First-principles data

We ran r2SCAN+D3(BJ)-ATM on rhombohedral NaGeCl3 (R3c, #161) (ε_biax = +1.5% in the (0001) plane) and found that its volume is 29 Å³ per atom. When cubic MoSnO4 (P2_13, #198) (ε_biax = +1.5% in the (001) plane) is calculated with DFT-r2SCAN, the density is 4.587 g/cm³, the mean distance to the nearest neighbour is 1.831 Å, the shortest distance from O to its first shell of neighbours is 1.744 Å, the longest distance from O to its first shell of neighbours is 1.778 Å and the strain normal to the (001) plane is -0.490 %. We ran mTASK on tetragonal MgAg2SiS4 (I-42m, #121) and found that its hole mass (harmonic mean over directions) is 1.237 m_e. We ran DD-r2SCANH on Ag3SeF (R3) and found that its calculated smallest direct gap is 1.717 eV. We ran DFT-r2SCAN on tetragonal Mg4Zn3O7 (I4/mmm, #139) (ε_biax = -4.5% in the (001) plane) and found that its volume is 9 Å³ per atom. When rhombohedral Zr4CN3 (R-3m, #166) (strained +3% in shear between [0001] and [1-100]) is calculated with SCAN+rVV10, the density of states within about 0.2 eV of the Fermi level is 0.290 states/eV per atom. We ran DFT-PBEsol on orthorhombic Cs2AgTaSe4 (Fddd, #70) (uniaxial [010] strain of +2%, laterally clamped) and found that its calculated smallest direct gap is 2.229 eV. We ran M05 on trigonal Sr2CaO3 (P-3m1, #164) and found that its calculated smallest direct gap is 6.329 eV. We ran MACE-MPA-0 (machine-learned potential) on tetragonal ZrNiSi (I4/mmm, #139) and found that its lowest optical phonon at the zone centre (negative if imaginary) is 132.2 cm⁻¹. We ran EAM (force field) on tetragonal AgAl4 (I4/m, #87) and found that its volume is 17 Å³ per atom. In the lab, Pb0.5Sr0.5TiO3 (alloy) shows a refractive index of 2.27 (film, at 532 nm). We ran HSE06+BSE on orthorhombic SrPbTi2O6 (Pmm2, #25) and found that its refractive index at 589 nm with excitons is 2.512. When tetragonal CdZrNi2 (P4/mmm, #123) is calculated with SevenNet-l3i5 (machine-learned potential), the lowest optical phonon at the zone centre (negative if imaginary) is 90.92 cm⁻¹.